Computed values

crystal & space group & functional & remark & E_f [eV/atom] \\
\hline
hexagonal CsLaO2 & P63/mmc, hexagonal & HSE06 hybrid DFT & - & -2.6 \\
hexagonal Rh2Zn4GeSi & P-6m2, hexagonal & SOGGA & - & -0.4 \\
hexagonal ScHf3Ta2 & P-62m, hexagonal & MACE-MPA-0 (machine-learned potential) & - & 0.1 \\
tetragonal W2Ru6Al3Ga & I4mm, tetragonal & PET-MAD-S 1.6 (machine-learned potential) & - & -0.5 \\
rhombohedral HfSn2S6 & R-3, rhombohedral & r2SCAN+rVV10 & doubtful: it includes the strain energy of another functional's geometry & -1.0 \\
rhombohedral Ga5P3AsSb & R3m, rhombohedral & MACE-MPA-0 (machine-learned potential) & - & -0.3 \\
tetragonal LiCd2AlSe4 & I-42m, tetragonal & DFT (PBEsol) & - & -0.8 \\
tetragonal LuAg2In & I4/mmm, tetragonal & r2SCAN meta-GGA & - & -0.4 \\